Relaxed structures from a DFT study of S on C's site next to a vacancy of C in C (Fd-3m)

They can include metastable forms and reference structures, such as a clean host or a free molecule. Learned potentials proposed many of the starting structures, and made any amorphous part.

A periodic cell (C254S), relaxed in DD-r2SCAN (17.3% exact exchange):
255
Lattice="-7.0916 7.0916 7.0916 7.0916 -7.0916 7.0916 7.0916 7.0916 -7.0916" pbc="T T T"
C 4.434 6.206 -4.434
C 7.092 3.544 -3.545
C 5.32 5.318 -3.549
C 3.549 7.095 -3.546
C 4.432 4.429 -2.664
C 7.976 4.429 -2.654
C 2.665 6.21 -2.661
C 6.206 6.203 -2.662
C 4.434 7.979 -2.66
C 2.659 9.753 -2.655
C 9.723 2.663 -2.616
C 7.085 1.771 -1.769
C 5.317 3.541 -1.776
C 8.844 3.548 -1.753
C 3.547 5.314 -1.779
C 7.09 5.317 -1.775
C 1.774 7.094 -1.773
C 5.319 7.088 -1.777
C 3.547 8.864 -1.771
C 1.775 10.639 -1.765
C 10.594 1.769 -1.746
C 6.201 0.884 -0.884
C 9.73 0.884 -0.867
C 4.429 2.656 -0.887
C 7.965 2.659 -0.874
C 2.659 4.43 -0.888
C 6.202 4.425 -0.891
C 0.887 6.209 -0.884
C 4.431 6.193 -0.898
C 2.661 7.973 -0.887
C 0.895 9.752 -0.876
C 7.088 0 0.002
C 10.632 0.003 0.002
C 1.762 1.772 -0.01
C 5.314 1.77 0.002
C 8.852 1.773 0.012
C 3.543 3.543 -0.002
C 7.084 3.544 0.005
C 1.77 5.314 -0.001
C 5.317 5.307 -0.011
C -0.002 7.094 0.002
C 3.542 7.072 -0.019
C 1.788 8.855 0.016
C 0.007 10.639 0.004
C 6.209 -0.885 0.89
C 9.752 -0.884 0.887
C 0.882 0.885 0.879
C 4.429 0.883 0.887
C 7.972 0.888 0.894
C 11.522 0.889 0.885
C 2.653 2.657 0.881
C 6.199 2.658 0.89
C 9.747 2.661 0.892
C 0.883 4.43 0.887
C 4.429 4.427 0.884
C 7.975 4.432 0.889
C -0.89 6.21 0.894
C 2.653 6.195 0.882
C 6.206 6.186 0.867
C 4.427 7.936 0.86
C 0.884 7.973 0.89
C 2.699 9.732 0.927
C -0.884 9.753 0.887
C 0.9 11.517 0.894
C 5.321 7.065 1.731
C 7.11 -1.754 1.771
C 10.64 -1.771 1.771
C 1.775 -0.008 1.772
C 5.318 -0.002 1.775
C 8.868 0.007 1.775
C 12.411 0.001 1.77
C -0.002 1.771 1.77
C 3.542 1.77 1.771
C 7.087 1.774 1.778
C 10.637 1.776 1.775
C 1.77 3.543 1.771
C 5.315 3.545 1.774
C 8.861 3.548 1.777
C -0.008 5.314 1.775
C 3.541 5.313 1.77
C 7.088 5.317 1.769
C -1.775 7.095 1.778
C 1.753 7.072 1.771
C 3.565 8.748 1.794
C 0.001 8.864 1.775
C -1.771 10.64 1.771
C 1.798 10.619 1.792
C 0.007 12.407 1.772
C 9.755 -2.656 2.658
C 6.246 -2.633 2.656
C 0.895 -0.897 2.659
C 4.437 -0.891 2.666
C 7.989 -0.875 2.66
C -0.885 0.884 2.657
C 2.659 0.883 2.658
C 6.204 0.888 2.662
C 9.753 0.891 2.661
C -2.662 2.66 2.661
C 0.884 2.656 2.657
C 4.43 2.659 2.659
C 7.976 2.662 2.663
C -0.892 4.429 2.661
C 2.655 4.427 2.658
C 6.202 4.434 2.659
C -2.663 6.206 2.663
C 0.874 6.193 2.66
C 4.427 6.2 2.655
C 2.632 7.936 2.656
C -0.889 7.979 2.662
C 0.89 9.745 2.666
C -2.66 9.752 2.659
C -0.884 11.523 2.658
C 8.875 -1.761 3.546
C 0.004 -0.006 3.544
C 3.547 -0.002 3.547
C 7.094 0.005 3.548
C -1.773 1.772 3.545
C 1.773 1.77 3.543
C 5.319 1.774 3.547
C 8.865 1.776 3.549
C -3.55 3.549 3.549
C -0.005 3.541 3.545
C 3.545 3.545 3.544
C 7.09 3.549 3.549
C -1.777 5.318 3.549
C 1.76 5.307 3.546
C 5.312 5.323 3.54
C -0.006 7.088 3.548
C -1.775 8.863 3.547
C 7.117 -3.503 3.55
C 1.788 -1.789 3.556
C 5.322 -1.768 3.551
C 3.502 7.065 3.55
C 1.767 8.86 3.551
C 3.565 -3.567 3.663
C 9.748 -4.432 4.431
C 6.183 -4.316 4.412
C 7.996 -2.639 4.435
C 2.661 -0.885 4.437
C 6.208 -0.881 4.437
C 0.888 0.884 4.429
C 4.434 0.888 4.432
C 7.979 0.89 4.435
C -0.888 2.657 4.431
C 2.662 2.658 4.428
C 6.207 2.662 4.435
C -2.663 4.432 4.436
C 0.881 4.425 4.431
C 4.431 4.434 4.431
C 7.973 4.44 4.435
C -0.891 6.203 4.435
C 2.638 6.186 4.435
C 6.186 6.231 4.414
C -2.663 7.975 4.435
C 0.88 7.974 4.436
C 4.315 7.999 4.412
C -0.889 9.748 4.432
C 4.427 -2.633 4.475
C 5.321 -3.503 5.346
C 8.865 -3.541 5.316
C 3.542 -1.754 5.339
C 7.096 -1.763 5.324
C 1.774 0 5.317
C 5.319 0.005 5.322
C 0.002 1.771 5.314
C 3.549 1.774 5.316
C 7.096 1.775 5.325
C -1.774 3.544 5.321
C 1.776 3.544 5.312
C 5.32 3.549 5.319
C -3.549 5.315 5.327
C -0.004 5.317 5.319
C 3.54 5.317 5.316
C 7.083 5.333 5.312
C -1.776 7.086 5.325
C 1.762 7.086 5.324
C 5.298 7.132 5.279
C -3.551 8.862 5.319
C 4.427 -4.428 6.21
C 7.961 -4.423 6.19
C 2.653 -2.654 6.216
C 6.206 -2.639 6.225
C 0.887 -0.888 6.201
C 4.431 -0.875 6.217
C -0.884 0.883 6.2
C 2.665 0.888 6.201
C 6.206 0.89 6.208
C -2.655 2.654 6.21
C 0.897 2.659 6.194
C 4.434 2.662 6.204
C -4.426 4.425 6.22
C -0.883 4.429 6.204
C 2.661 4.432 6.204
C 6.206 4.44 6.202
C -2.661 6.195 6.216
C 0.881 6.203 6.208
C 4.422 6.221 6.19
C -4.441 7.976 6.202
C 5.312 -5.313 7.087
C 3.541 -3.542 7.098
C 7.088 -3.541 7.093
C 1.77 -1.771 7.096
C 5.317 -1.761 7.104
C 0.004 -0.005 7.082
C 3.547 0.007 7.097
C -1.77 1.768 7.087
C 1.784 1.773 7.08
C 5.32 1.776 7.093
C -3.529 3.527 7.118
C 0.019 3.548 7.073
C 3.548 3.548 7.09
C -5.316 5.314 7.096
C -1.765 5.303 7.108
C 1.776 5.321 7.09
C 5.318 5.329 7.082
C -3.549 7.084 7.096
C 6.202 -4.432 7.977
C 4.429 -2.656 7.984
C 2.659 -0.884 7.981
C 0.904 0.884 7.959
C 4.432 0.891 7.982
C -0.845 2.663 7.952
C 2.663 2.661 7.975
C -2.641 4.392 8.019
C 0.895 4.437 7.973
C 4.433 4.438 7.973
C -4.426 6.191 7.986
C 6.206 6.209 7.971
C 0.025 1.769 8.823
C 5.315 -3.546 8.866
C 3.543 -1.771 8.868
C 1.773 0.003 8.86
C 3.546 1.776 8.865
C -1.658 3.525 8.886
C 1.777 3.55 8.861
C -3.529 5.293 8.883
C -0.908 0.907 9.635
C 0.869 -0.871 9.742
C 0.89 2.664 9.747
C 2.653 -2.654 9.754
C 2.656 0.889 9.751
C -4.393 4.392 9.77
S -2.217 2.216 10.195
C 1.762 -1.763 10.639
C -0.042 0.041 10.619
C 3.541 0.001 10.64
C 1.767 1.779 10.632
C 3.546 3.545 10.635
C 2.65 -0.883 11.526
C 0.859 0.905 11.506
C 1.757 0.007 12.404
C -0.042 1.792 12.37
C 0.881 -0.882 13.293
C -0.906 0.905 13.271
C -0.008 0.007 14.169

A periodic cell (C254S, charge -1, net moment 1 μB), relaxed in DD-r2SCAN (17.3% exact exchange):
255
Lattice="-7.0916 7.0916 7.0916 7.0916 -7.0916 7.0916 7.0916 7.0916 -7.0916" pbc="T T T"
C 4.434 6.206 -4.434
C 7.092 3.544 -3.545
C 5.32 5.318 -3.548
C 3.549 7.095 -3.546
C 4.432 4.429 -2.663
C 7.975 4.431 -2.655
C 2.665 6.21 -2.661
C 6.205 6.204 -2.662
C 4.433 7.979 -2.66
C 2.659 9.753 -2.656
C 9.728 2.666 -2.626
C 7.086 1.771 -1.77
C 10.603 1.766 -1.75
C 1.774 3.55 -1.774
C 5.317 3.541 -1.776
C 8.846 3.546 -1.755
C 3.547 5.314 -1.779
C 7.09 5.317 -1.775
C 1.774 7.094 -1.773
C 5.319 7.089 -1.777
C 3.546 8.864 -1.771
C 1.774 10.639 -1.767
C 6.201 0.885 -0.885
C 9.732 0.887 -0.868
C 4.429 2.657 -0.887
C 7.966 2.66 -0.875
C 2.659 4.43 -0.888
C 6.202 4.426 -0.89
C 0.887 6.209 -0.885
C 4.431 6.194 -0.897
C 2.66 7.974 -0.888
C 0.89 9.751 -0.881
C 7.088 0.001 0.002
C 10.633 0.001 0.003
C 1.767 1.773 -0.004
C 5.315 1.771 0.001
C 8.852 1.772 0.012
C -0.003 3.55 0.003
C 3.544 3.543 -0.001
C 7.084 3.544 0.005
C 1.771 5.315 -0.001
C 5.318 5.307 -0.011
C -0.002 7.094 0.002
C 3.545 7.074 -0.017
C 1.779 8.86 0.008
C 0.005 10.639 0.003
C 6.208 -0.884 0.888
C 9.752 -0.885 0.888
C 0.883 0.885 0.881
C 4.429 0.884 0.887
C 7.973 0.889 0.893
C 11.523 0.888 0.885
C 2.656 2.657 0.884
C 6.2 2.659 0.89
C 9.747 2.661 0.891
C 0.884 4.43 0.888
C 4.43 4.428 0.884
C 7.975 4.431 0.889
C -0.89 6.21 0.893
C 2.654 6.197 0.883
C 6.204 6.187 0.869
C 4.424 7.945 0.865
C 0.883 7.974 0.888
C 2.685 9.73 0.914
C -0.885 9.753 0.887
C 0.897 11.518 0.893
C 5.324 7.069 1.74
C 7.108 -1.755 1.774
C 10.639 -1.772 1.772
C 1.774 -0.006 1.772
C 5.318 -0.002 1.775
C 8.868 0.006 1.776
C 12.411 0.001 1.771
C -0.002 1.771 1.771
C 3.543 1.771 1.772
C 7.087 1.773 1.778
C 10.637 1.775 1.774
C 1.77 3.543 1.772
C 5.315 3.545 1.774
C 8.862 3.547 1.776
C -0.008 5.314 1.776
C 3.542 5.315 1.771
C 7.089 5.317 1.77
C -1.775 7.095 1.778
C 1.754 7.074 1.774
C 3.538 8.77 1.767
C 0 8.864 1.775
C -1.772 10.639 1.772
C 1.792 10.623 1.787
C 0.005 12.408 1.772
C 9.754 -2.657 2.658
C 6.237 -2.637 2.653
C 0.89 -0.891 2.66
C 4.435 -0.891 2.664
C 7.988 -0.875 2.659
C -0.886 0.885 2.658
C 2.659 0.884 2.658
C 6.203 0.887 2.662
C 9.753 0.891 2.66
C -2.661 2.66 2.66
C 0.884 2.657 2.658
C 4.43 2.659 2.659
C 7.976 2.661 2.663
C -0.892 4.429 2.66
C 2.656 4.428 2.658
C 6.202 4.434 2.66
C -2.663 6.206 2.663
C 0.874 6.194 2.659
C 4.427 6.203 2.656
C 2.636 7.945 2.653
C -0.889 7.979 2.662
C 0.89 9.747 2.664
C -2.66 9.752 2.659
C -0.885 11.523 2.658
C 5.321 -1.77 3.55
C 8.875 -1.762 3.547
C 0.001 -0.003 3.544
C 3.546 -0.002 3.546
C 7.093 0.004 3.548
C -1.773 1.772 3.546
C 1.773 1.771 3.543
C 5.318 1.774 3.547
C 8.864 1.776 3.548
C -3.548 3.547 3.548
C -0.005 3.541 3.546
C 3.545 3.545 3.544
C 7.09 3.549 3.548
C -1.777 5.318 3.548
C 1.761 5.307 3.547
C 5.313 5.323 3.542
C -0.005 7.089 3.548
C -1.775 8.864 3.547
C 1.769 8.861 3.55
C 3.538 -3.539 3.641
C 7.113 -3.512 3.553
C 1.779 -1.78 3.551
C 3.511 7.069 3.553
C 9.748 -4.432 4.431
C 6.21 -4.337 4.439
C 7.995 -2.642 4.433
C 2.66 -0.884 4.436
C 6.206 -0.882 4.435
C 0.887 0.885 4.43
C 4.433 0.887 4.432
C 7.978 0.889 4.434
C -0.888 2.657 4.432
C 2.662 2.659 4.428
C 6.205 2.661 4.434
C -2.662 4.432 4.436
C 0.881 4.426 4.43
C 4.431 4.434 4.431
C 7.975 4.438 4.434
C -0.89 6.204 4.434
C 2.641 6.187 4.433
C 6.19 6.226 4.419
C -2.663 7.977 4.434
C 0.881 7.976 4.435
C 4.336 7.972 4.439
C -0.889 9.749 4.432
C 4.424 -2.637 4.466
C 5.324 -3.512 5.341
C 3.545 -1.755 5.337
C 7.095 -1.765 5.323
C 1.774 0.001 5.317
C 5.319 0.004 5.322
C 0.001 1.771 5.315
C 3.549 1.773 5.316
C 7.093 1.775 5.322
C -1.774 3.544 5.321
C 1.776 3.543 5.313
C 5.319 3.549 5.319
C -3.548 5.317 5.325
C -0.003 5.317 5.318
C 3.541 5.317 5.318
C 7.084 5.331 5.313
C -1.776 7.089 5.322
C 1.764 7.087 5.323
C 5.296 7.119 5.292
C -3.55 8.863 5.319
C 4.427 -4.429 6.208
C 7.97 -4.428 6.198
C 2.654 -2.655 6.214
C 6.204 -2.642 6.223
C 0.887 -0.888 6.202
C 4.431 -0.875 6.217
C -0.885 0.884 6.202
C 2.665 0.889 6.201
C 6.205 0.889 6.207
C -2.656 2.655 6.21
C 0.896 2.66 6.194
C 4.434 2.661 6.205
C -4.427 4.426 6.218
C -0.884 4.431 6.204
C 2.661 4.431 6.204
C 6.205 4.438 6.203
C -2.66 6.2 6.21
C 0.882 6.204 6.207
C 4.427 6.212 6.198
C -4.439 7.977 6.204
C 5.313 -5.314 7.088
C 3.542 -3.543 7.096
C 1.771 -1.772 7.095
C 5.318 -1.762 7.103
C 0.003 -0.004 7.084
C 3.547 0.006 7.096
C -1.77 1.769 7.09
C 1.783 1.772 7.081
C 5.32 1.776 7.093
C -3.533 3.532 7.112
C 0.016 3.546 7.074
C 3.547 3.547 7.091
C -5.317 5.315 7.095
C -1.77 5.311 7.099
C 1.775 5.32 7.091
C 5.317 5.323 7.087
C -3.548 7.086 7.094
C 6.202 -4.432 7.977
C 4.43 -2.657 7.983
C 2.659 -0.885 7.981
C 0.903 0.887 7.961
C 4.432 0.891 7.982
C -0.854 2.666 7.956
C 2.662 2.661 7.976
C -2.639 4.405 8.006
C 0.893 4.436 7.974
C 4.433 4.435 7.976
C -4.427 6.193 7.985
C 6.205 6.207 7.973
C 0.021 1.766 8.832
C 5.315 -3.547 8.866
C 3.544 -1.772 8.868
C 1.774 0.001 8.861
C 3.546 1.775 8.866
C 1.776 3.548 8.863
C -1.679 3.552 8.859
C -3.533 5.298 8.879
C 0.878 -0.879 9.747
C -0.881 0.88 9.657
C 0.888 2.663 9.748
C 2.656 -2.657 9.754
C 2.657 0.888 9.751
C -4.406 4.405 9.773
S -2.217 2.216 10.195
C 1.767 -1.768 10.638
C -0.028 0.027 10.617
C 3.542 0.001 10.64
C 1.767 1.777 10.634
C 3.546 3.545 10.636
C 2.653 -0.884 11.526
C 0.865 0.9 11.51
C 1.76 0.006 12.405
C -0.028 1.794 12.384
C 0.882 -0.883 13.294
C -0.902 0.9 13.277
C -0.007 0.006 14.172

A periodic cell (C254S, charge -2), relaxed in DD-r2SCAN (17.3% exact exchange):
255
Lattice="-7.0916 7.0916 7.0916 7.0916 -7.0916 7.0916 7.0916 7.0916 -7.0916" pbc="T T T"
C 7.094 5.318 -5.319
C 6.206 4.432 -4.433
C 4.433 6.206 -4.433
C 7.092 3.544 -3.546
C 5.319 5.318 -3.548
C 3.549 7.095 -3.546
C 4.431 4.429 -2.663
C 7.974 4.432 -2.656
C 2.664 6.209 -2.661
C 6.204 6.205 -2.661
C 4.433 7.979 -2.66
C 2.659 9.752 -2.657
C 9.733 2.669 -2.636
C 3.543 1.772 -1.773
C 7.087 1.772 -1.771
C 10.613 1.763 -1.755
C 1.775 3.548 -1.772
C 5.317 3.542 -1.776
C 8.848 3.543 -1.758
C 3.547 5.315 -1.778
C 7.089 5.317 -1.775
C 1.773 7.094 -1.774
C 5.319 7.09 -1.776
C 3.546 8.865 -1.771
C 1.772 10.638 -1.769
C 2.655 0.885 -0.887
C 6.202 0.887 -0.886
C 9.735 0.889 -0.87
C 0.887 2.659 -0.885
C 4.43 2.657 -0.887
C 7.967 2.66 -0.876
C 2.659 4.43 -0.888
C 6.202 4.427 -0.89
C 0.886 6.207 -0.886
C 4.43 6.195 -0.896
C 2.658 7.975 -0.889
C 7.088 0.001 0.002
C 10.634 0 0.003
C 1.773 1.774 0.001
C 5.315 1.772 0.001
C 8.853 1.772 0.011
C -0.001 3.548 0.003
C 3.545 3.544 0
C 7.085 3.543 0.004
C 1.771 5.316 0
C 5.319 5.308 -0.01
C -0.002 7.094 0.002
C 3.547 7.077 -0.015
C 1.771 8.865 -0.001
C 0.002 10.638 0.001
C 6.207 -0.884 0.887
C 9.752 -0.885 0.888
C 0.885 0.885 0.884
C 4.43 0.884 0.887
C 7.973 0.889 0.893
C 11.523 0.888 0.886
C 2.659 2.657 0.887
C 6.2 2.659 0.89
C 9.748 2.66 0.89
C 0.884 4.43 0.888
C 4.43 4.429 0.885
C 7.975 4.431 0.889
C -0.89 6.209 0.893
C 2.655 6.199 0.884
C 6.202 6.189 0.872
C 0.883 7.975 0.887
C 4.422 7.955 0.87
C 2.673 9.729 0.901
C -0.886 9.752 0.887
C 0.894 11.519 0.892
C 3.514 8.791 1.743
C 7.105 -1.757 1.776
C 10.638 -1.773 1.773
C 1.772 -0.003 1.772
C 5.317 -0.001 1.775
C 8.867 0.006 1.776
C 12.41 0.001 1.771
C -0.002 1.772 1.771
C 3.545 1.772 1.774
C 7.087 1.773 1.777
C 10.637 1.775 1.774
C 1.771 3.544 1.773
C 5.316 3.545 1.774
C 8.863 3.546 1.775
C -0.007 5.315 1.776
C 3.544 5.316 1.772
C 7.091 5.316 1.771
C -1.774 7.095 1.777
C 1.756 7.077 1.776
C 5.327 7.074 1.75
C 0 8.865 1.775
C -1.773 10.637 1.774
C 1.787 10.628 1.783
C 2.673 -2.674 2.682
C 9.753 -2.657 2.659
C 6.227 -2.642 2.65
C 0.884 -0.886 2.661
C 4.434 -0.891 2.662
C 7.987 -0.876 2.659
C -0.888 0.887 2.659
C 2.659 0.884 2.659
C 6.203 0.887 2.661
C 9.753 0.89 2.66
C -2.661 2.659 2.66
C 0.884 2.657 2.658
C 4.431 2.659 2.66
C 7.976 2.661 2.662
C -0.892 4.429 2.66
C 2.656 4.429 2.659
C 6.203 4.434 2.66
C -2.662 6.206 2.662
C 0.875 6.195 2.659
C 4.429 6.206 2.657
C -0.888 7.979 2.661
C 2.641 7.955 2.65
C 0.89 9.748 2.662
C -2.66 9.751 2.66
C 1.771 -1.772 3.546
C 5.32 -1.773 3.549
C 8.874 -1.763 3.547
C -0.002 0.001 3.544
C 3.546 -0.001 3.546
C 7.092 0.003 3.547
C -1.774 1.773 3.546
C 1.773 1.771 3.544
C 5.318 1.773 3.546
C 8.864 1.775 3.548
C -3.547 3.545 3.547
C -0.004 3.542 3.546
C 3.546 3.545 3.545
C 7.09 3.548 3.547
C -1.776 5.318 3.548
C 1.762 5.308 3.547
C 5.315 5.323 3.544
C -0.004 7.09 3.547
C -1.775 8.864 3.546
C 1.772 8.862 3.549
C 3.514 -3.515 3.62
C 7.108 -3.523 3.556
C 3.522 7.074 3.556
C 9.749 -4.433 4.431
C 7.993 -2.645 4.43
C 2.658 -0.884 4.435
C 6.205 -0.884 4.434
C 0.886 0.887 4.431
C 4.433 0.887 4.432
C 7.977 0.888 4.433
C -0.889 2.658 4.432
C 2.662 2.659 4.429
C 6.204 2.661 4.432
C -2.661 4.432 4.435
C 0.881 4.427 4.43
C 4.431 4.434 4.431
C 7.976 4.436 4.434
C -0.89 6.205 4.433
C 2.643 6.189 4.43
C 6.195 6.22 4.423
C -2.662 7.978 4.432
C 0.883 7.977 4.434
C -0.888 9.749 4.432
C 6.234 -4.359 4.463
C 4.422 -2.642 4.456
C 4.357 7.948 4.463
C 7.076 -5.296 5.305
C 5.327 -3.523 5.336
C 3.547 -1.757 5.334
C 7.093 -1.767 5.322
C 1.773 0.001 5.317
C 5.319 0.003 5.321
C 0.001 1.772 5.316
C 3.549 1.773 5.316
C 7.09 1.775 5.318
C -1.774 3.544 5.32
C 1.776 3.543 5.313
C 5.318 3.548 5.318
C -3.548 5.318 5.322
C -0.003 5.317 5.318
C 3.542 5.316 5.319
C 7.085 5.328 5.314
C -1.776 7.092 5.318
C 1.766 7.089 5.322
C 5.295 7.106 5.305
C 4.429 -4.43 6.205
C 2.655 -2.656 6.211
C 6.202 -2.645 6.221
C 0.886 -0.887 6.203
C 4.43 -0.876 6.216
C -0.887 0.885 6.203
C 2.664 0.889 6.202
C 6.204 0.888 6.206
C -2.658 2.657 6.21
C 0.896 2.66 6.195
C 4.433 2.661 6.205
C 7.976 2.658 6.205
C -4.428 4.427 6.215
C -0.885 4.432 6.203
C 2.66 4.431 6.204
C 6.205 4.436 6.205
C -2.659 6.206 6.205
C 0.883 6.205 6.206
C 4.432 6.204 6.207
C 5.315 -5.316 7.088
C 3.544 -3.545 7.095
C 1.771 -1.772 7.094
C 5.318 -1.763 7.102
C 0.002 -0.003 7.086
C 3.547 0.006 7.096
C -1.772 1.77 7.092
C 1.782 1.772 7.082
C 5.319 1.775 7.093
C -3.537 3.536 7.107
C 0.014 3.543 7.076
C 3.547 3.546 7.092
C -5.318 5.316 7.094
C -1.774 5.32 7.091
C 1.774 5.319 7.092
C 5.316 5.318 7.093
C -3.548 7.088 7.093
C 6.203 -4.433 7.977
C 4.43 -2.657 7.982
C 2.659 -0.885 7.981
C 0.901 0.889 7.964
C 4.431 0.89 7.982
C -0.865 2.669 7.961
C 2.661 2.66 7.976
C -2.638 4.418 7.993
C 0.891 4.435 7.976
C 4.434 4.432 7.979
C -4.428 6.196 7.984
C 6.205 6.206 7.975
C 0.016 1.763 8.842
C -1.7 3.576 8.835
C 5.316 -3.547 8.866
C 3.545 -1.773 8.867
C 1.775 0 8.862
C 3.545 1.775 8.866
C 1.774 3.547 8.864
C -3.537 5.304 8.874
C -0.857 0.856 9.678
C 0.885 2.662 9.749
C 2.659 -2.66 9.754
C 0.887 -0.888 9.752
C 2.657 0.888 9.752
S -2.218 2.217 10.194
C 1.773 -1.774 10.636
C -0.016 0.015 10.615
C 3.543 0.001 10.639
C 1.767 1.776 10.635
C 3.545 3.545 10.636
C 2.655 -0.886 11.525
C 0.871 0.896 11.515
C 1.763 0.005 12.406
C 0.883 -0.884 13.295
C -0.897 0.896 13.282
C -0.006 0.005 14.175
